{"compound": "otherwise H-covered InN(0001)", "system": "reaction NH3(g) + C2H5* → NH2* + C2H6(g) (exchange with a surface group; the molecule's H atom bonds to the surface group's C atom, and the rest of the molecule stays on the surface) at a surface In atom, H on three top atoms in four, a neighbouring In bears H, 1.30 nm² cell", "method": "r²SCAN+rVV10", "d(H–C) at the TS (bond formed) [angstrom]": 1.36, "transition-state interatomic distance of the N–H bond broken in the reaction [angstrom]": 1.44, "transition-state interatomic distance of the In–C bond broken in the reaction [angstrom]": 2.43, "lower bound on ν_imag at the transition state [1/cm]": 1273}
{"compound": "otherwise clean (001) surface of InAs in the β2(2×4) structure", "system": "reaction H2(g) + CH3* → H* + CH4(g) (exchange with a surface group; the molecule's H atom bonds to the surface group's C atom, and the rest of the molecule stays on the surface) at a surface In atom at the trench's edge, adjacent As-H group, surface supercell of 2.96 nm²", "method": "r²SCAN+rVV10", "d(H–C) at the TS (bond formed) [angstrom]": 1.45, "transition-state interatomic distance of the H–H bond broken in the reaction [angstrom]": 1.01, "transition-state interatomic distance of the In–C bond broken in the reaction [angstrom]": 2.41, "lower bound on ν_imag at the transition state [1/cm]": 1194}
{"compound": "hydroxylated α-Al2O3 (0001) with a bridging OH density of 15.3 nm⁻²", "system": "reaction O-GaEt2* + H2O → O-GaEt(OH)* + C2H6 (co-reactant's ligand exchange; following O-H* + GaEt3 → O-GaEt2* + C2H6; the grafted Ga is bonded to one O and one OH of the surface), A_cell = 1.37 nm²", "method": "r²SCAN+rVV10", "TS bond length of the new H-C bond [angstrom]": 1.43, "TS bond length of the new Ga-O bond [angstrom]": 2.04, "saddle-point distance R(O···H) of the bond broken in the reaction [angstrom]": 1.24, "saddle-point distance R(Ga···C) of the bond broken in the reaction [angstrom]": 2.27, "lower bound on the magnitude of the TS imaginary frequency [1/cm]": 1262}
{"compound": "otherwise clean (110)-oriented GaSb surface", "system": "reaction H2(g) + CH3* → H* + CH4(g) (exchange with a surface group; the molecule's H atom bonds to the surface group's C atom, and the rest of the molecule stays on the surface) at a surface Ga atom, adjacent Sb-H group, surface supercell of 1.58 nm²", "method": "r²SCAN+rVV10", "d(H–C) at the TS (bond formed) [angstrom]": 1.46, "transition-state interatomic distance of the H–H bond broken in the reaction [angstrom]": 1.00, "transition-state interatomic distance of the Ga–C bond broken in the reaction [angstrom]": 2.19, "lower bound on ν_imag at the transition state [1/cm]": 1150}